compound, symmetry, case, functional, result
tantalum silicide (TaSi2), -, "(0001)-oriented slab, roughly 9 Å in thickness, outermost Si sites occupied by Sn", DFT (LDA), mean density of states in a window of roughly ±0.2 eV centred on EF 0.706 states/eV per atom
(010) GeSnO4 surface, "Cmmm, orthorhombic", 13.3-Å-thick slab, TPSS, ionisation energy 7.44 eV
scandium bismuth oxide (Sc3BiO6), "R3, rhombohedral", -, MACE-MPA-0 (machine-learned potential), bulk modulus B0 146 GPa
hafnium zirconium sulfide (Hf3ZrS8), "P-3m1, trigonal", "neutral H interstitial, supercell of 36 atoms", rVV10, greatest distance moved by any host atom 0.130 Å
Ni2Al5 intermetallic, "R-3m, rhombohedral", "(11-20) slab, 5.6-Å-thick slab", MACE-MPA-0 (machine-learned potential), surface energy 1.23 J m-2
TiTaNbC3, P3m1, -, DFT (LDA), bulk modulus B0 322 GPa
hafnium tin oxide (HfSnO4), "Cmmm, orthorhombic", "(100) slab, 10.1-Å-thick slab", rSCAN, conduction band minimum below the vacuum level 6.02 eV
Pb2SnSeTe2, "Imm2, orthorhombic", -, hybrid DFT (HSE06), computed band gap 0.56 eV